HSE06 hybrid DFT gives La3Sc2Al3O12 in Ia-3d a formation energy of -3.51 eV per atom.
r²SCAN+U predicts that LiCr(TeO3)2 in P21 has a formation energy of -1.66 eV per atom.
AMSET without the carriers' screening of phonons (r²SCAN's bands fitted to HSE06's, with spin-orbit coupling) gives KBaYMoO6 in F-43m (temperature: 900, bands: hse06, carriers: electrons, doping: 19) an n-type carrier mobility at 900 K computed with AMSET of 3 cm²/(V s), an AMSET-calculated n-type mobility at 900 K along the axis with the second-highest mobility of 3 cm²/(V s), a POP share of the total electron scattering rate at 900 K (pure crystal) of 100 %, an inverse electron lifetime due to polar phonons in the impurity-free crystal at 900 K of 720.9 per ps, an AMSET carrier mobility at an n-type doping level of 10¹⁹ cm⁻³ and T = 900 K of 3 cm²/(V s) and an electrical conductivity at an electron concentration of 10¹⁹ cm⁻³ and 900 K (AMSET) of 5 S/cm.
r2SCAN meta-GGA gives ScBe2B in Cmcm a formation energy of -0.35 eV per atom.
r²SCAN+U with the gap of HSE06, with independent particles predicts that ordered Li2HfW0.125Mo0.875O6 in P1 has an imaginary refractive index k of the film at 248 nm of 1.50 and a film refractive index at 248 nm of 2.66.
Boltzmann equation in the hybrid HSE06 predicts that BaAg2Te2 in Pnma (temperature: 300) has a mean frequency-normalised phonon linewidth at room temperature from HSE06 Boltzmann transport of 10.74 %.
Boltzmann equation in PET-MAD, on a structure that the potential relaxed and DFT didn't gives ZnBeO2 in P-4m2 (temperature: 300, grain: 20) an average lattice thermal conductivity at room temperature from the Boltzmann transport equation with a machine-learned potential of 40.02 W m-1 K-1, a lattice thermal conductivity along the most conductive direction at room temperature from the Boltzmann transport equation with a machine-learned potential of 43.25 W m-1 K-1, a κ_L along the lowest-κ direction at room temperature (MLIP, BTE) of 33.55 W m-1 K-1, a κ_ph anisotropy ratio (max/min, 300 K, MLFF + BTE) of 1.29, a directionally averaged lattice thermal conductivity κ_L of the isotopically pure crystal at room temperature from the phonon BTE with an ML potential of 44.65 W m-1 K-1 and an average phonon linewidth as a percentage of frequency at room temperature from a BTE calculation with a machine learning potential (MLP) of 0.72 %.
Meep, on r²SCAN with the gap of HSE06 gives ordered In0.5Ga0.5SeCl in P21 an extinction ratio of the wire-grid polarizer at 193 nm of 34.6 dB and a WGP transmittance T at λ = 193 nm of 29 %.
HSE06 hybrid DFT predicts that ordered Hf0.5Zr0.5O2 in Pmma has a formation energy of -3.60 eV per atom.
r2SCAN meta-GGA predicts that ordered Sr0.5Ca0.5CoN in P4/mmm has a calculated VBM–CBM gap of 0.19 eV.
r²SCAN+DMFT at 600 K predicts that Ruddlesden–Popper Sr3V2O7 (double counting: following, bands: r2scan, kelvin: 600) (remark: with mostly assumed scattering) has an electronic contribution to the thermal conductivity of the paramagnetic phase at 600 K (DMFT) of 7.0 W m-1 K-1.
r2SCAN meta-GGA gives EuTa2O6 in Pnma a formation energy of -3.28 eV per atom.
strained cells' stresses (r²SCAN+rVV10) gives ReTeS in F-43m (temperature: 600, bands: hse06, carriers: holes, doping: 19) a longitudinal elastic modulus (AMSET input) of 154 GPa.
r2SCAN meta-GGA predicts that YbFe3NiSb12 in R-3 has a volume of 22.3 A^3/atom.
strained cells' stresses (r²SCAN+rVV10) gives AgAuSb2Te2 in Cc (temperature: 600, bands: hse06, carriers: holes, doping: 19) a longitudinal elastic modulus (AMSET input) of 63 GPa.
r²SCAN+rVV10 predicts that Cs2InSb2 in Pnma has an incompressibility of 15 GPa.